Relaxed structures from a DFT study of one Sr atom on free-standing graphene with a divacancy whose 4 rim atoms are replaced by N and O in turn

They can include metastable forms and reference structures, such as a clean host or a free molecule. Learned potentials proposed many of the starting structures, and made any amorphous part.

A slab (C66N2O2Sr), relaxed in r2SCAN+rVV10:
71
Lattice="14.7285 0 0 -7.3642 12.7552 0 0 0 14" pbc="T T F"
O -0.584 1.831 6.159
C 1.85 1.777 6.243
C 0.646 2.528 6.238
C 3.077 2.505 6.247
C 0.626 3.925 6.234
C 3.074 3.913 6.249
C -0.601 4.631 6.236
C 1.851 4.626 6.245
C 9.219 0.345 6.336
N 1.851 0.411 6.298
C 4.276 0.363 6.285
C 6.746 0.351 6.302
C 4.295 1.786 6.264
C 6.76 1.767 6.305
C 9.233 1.758 6.349
C 5.529 2.481 6.283
C 7.995 2.469 6.333
C 12.915 2.505 6.289
C -1.825 3.896 6.279
C 5.528 3.895 6.295
C 7.988 3.883 6.347
C 10.454 3.874 6.348
C 4.305 4.608 6.277
C 6.758 4.595 6.337
C 11.666 4.6 6.324
C -3.07 6.022 6.325
C -0.616 6.034 6.255
C 1.838 6.037 6.258
C 4.295 6.02 6.3
C -1.849 6.746 6.294
C 0.611 6.745 6.26
C 3.067 6.732 6.286
C 3.056 8.143 6.313
C -1.857 8.16 6.311
C 0.602 8.156 6.283
C -0.628 8.867 6.297
C 1.833 8.855 6.306
C -0.635 10.281 6.305
C 1.833 10.269 6.328
C -1.873 10.992 6.314
C 0.601 10.982 6.312
C -1.857 12.404 6.299
C 0.615 12.398 6.315
C -4.344 12.464 6.323
C 11.704 0.284 6.437
C 11.732 1.73 6.373
C 10.477 2.452 6.361
C 9.216 4.59 6.36
C 6.749 6.005 6.371
C 9.209 6.005 6.382
C 5.522 6.715 6.353
C 7.975 6.717 6.412
C 10.429 6.728 6.365
C 5.508 8.125 6.394
C -4.307 8.151 6.38
C 4.288 8.838 6.366
C -3.094 8.876 6.35
C 4.287 10.245 6.405
C -3.119 10.298 6.352
C -4.374 11.019 6.397
C 3.066 10.962 6.372
C 3.085 12.385 6.373
C 7.96 8.119 6.468
C 6.732 8.827 6.474
C 9.184 8.854 6.452
C -5.556 10.245 6.488
C 6.709 10.218 6.537
C 5.513 10.969 6.502
N 5.501 12.335 6.586
O 7.939 10.9 6.692
Sr 0.059 0.225 7.841

A slab (C66N2O2Sr), relaxed in r2SCAN+rVV10:
71
Lattice="14.7285 0 0 -7.3642 12.7552 0 0 0 14" pbc="T T F"
O 0.303 2.299 5.69
Sr 14.246 0.301 6.555
C 0.887 2.65 6.758
N 1.948 0.466 7.238
C 1.987 1.823 7.299
C 0.668 3.935 7.392
C -0.611 4.572 7.549
C -4.347 12.488 7.619
C 3.116 2.52 7.749
C -1.838 3.814 7.687
C -0.632 5.989 7.745
C 4.276 0.376 7.847
C 12.922 2.387 7.789
C 1.848 4.617 7.761
C 11.669 4.564 7.847
C -3.085 5.995 7.845
C -1.866 6.711 7.818
C -3.147 10.296 7.841
C -4.408 11.029 7.762
C 4.311 1.789 7.91
C 3.088 3.924 7.864
C 1.822 6.02 7.949
C 0.588 6.716 7.88
C 10.414 6.719 7.922
C -4.331 8.149 7.902
C -1.88 8.14 7.874
C -0.658 8.846 7.946
C -3.117 8.869 7.866
C -5.592 10.275 7.878
O 7.9 10.941 7.933
C -1.902 10.983 7.921
C 11.698 1.74 8.045
C 10.44 3.865 7.993
C 9.196 6.01 8.019
C 0.573 8.129 7.992
C 9.161 8.862 7.955
C -0.67 10.266 7.998
C -1.877 12.404 7.968
C 6.72 0.346 8.084
C 6.745 1.765 8.117
C 10.441 2.445 8.077
C 5.532 2.486 8.068
C 7.979 2.469 8.147
C 5.525 3.901 8.111
C 7.98 3.887 8.129
C 4.295 4.613 8.06
C 6.749 4.604 8.147
C 9.209 4.588 8.056
C 4.282 6.024 8.139
C 3.042 6.72 8.11
C 7.963 6.728 8.089
C 7.948 8.138 8.064
C 1.796 8.833 8.131
C 6.697 10.247 8.141
C 0.566 10.967 8.116
C 0.582 12.386 8.144
C 9.181 0.333 8.194
C 11.657 0.284 8.239
C 9.205 1.756 8.156
C 6.739 6.017 8.154
C 5.506 6.724 8.187
C 3.026 8.13 8.179
C 5.489 8.138 8.217
C 4.257 8.834 8.244
C 6.712 8.852 8.151
C 1.792 10.25 8.188
C 4.254 10.241 8.284
C 3.023 10.951 8.27
C 5.475 10.982 8.275
N 5.447 12.345 8.31
C 3.034 12.368 8.255

A slab (C66N2O2Sr), relaxed in r2SCAN+rVV10:
71
Lattice="14.7285 0 0 -7.3642 12.7552 0 0 0 14" pbc="T T F"
O -5.934 10.598 5.913
Sr 7.287 12.3 6.381
C -5.385 10.227 6.988
C 9.198 8.846 7.482
N 1.863 0.392 7.595
C -4.307 11.023 7.556
O -0.596 1.831 7.662
C 1.842 1.753 7.74
C -4.314 8.151 7.677
C 7.965 8.186 7.675
C -4.333 12.454 7.656
C 4.279 0.375 7.848
C 0.628 2.507 7.759
C 12.908 2.484 7.802
C -1.837 3.895 7.827
C 0.618 3.899 7.847
C -0.618 4.614 7.845
C 11.656 4.598 7.849
C -3.078 6.021 7.836
C 9.195 6.033 7.807
C 10.42 6.734 7.787
C 7.971 6.764 7.807
C -3.086 8.87 7.75
C 6.717 8.931 7.836
C -3.101 10.302 7.779
C 11.715 1.739 7.888
C 4.289 1.791 7.889
C 3.057 2.498 7.855
C 5.519 2.496 7.945
C 10.461 2.464 7.914
C 3.062 3.909 7.919
C 7.979 3.907 7.92
C 10.436 3.884 7.872
C 1.838 4.613 7.914
C 6.749 4.628 7.934
C 9.202 4.606 7.869
C -0.63 6.022 7.887
C 6.744 6.044 7.905
C -1.861 6.733 7.857
C 5.511 6.75 7.946
C -1.871 8.16 7.859
C 6.712 10.333 7.898
C -1.875 10.993 7.922
C -1.867 12.415 7.928
C 11.668 0.282 7.979
C 6.73 0.366 7.985
C 9.187 0.351 8.027
C 6.746 1.781 7.97
C 9.215 1.774 7.97
C 7.986 2.487 7.96
C 5.521 3.917 7.953
C 4.294 4.619 7.958
C 1.822 6.027 7.965
C 4.287 6.035 7.98
C 0.597 6.734 7.951
C 3.048 6.733 8.005
C 0.583 8.147 7.997
C 5.506 8.171 7.956
C 4.263 8.847 8.045
C -0.643 8.863 7.955
C -0.652 10.278 7.987
C 0.577 10.985 8.043
C 5.45 10.961 8.017
N 5.431 12.337 7.962
C 0.592 12.406 8.029
C 3.035 8.141 8.05
C 1.807 8.85 8.056
C 1.792 10.267 8.075
C 4.231 10.253 8.07
C 3.017 10.97 8.087
C 3.035 12.384 8.055
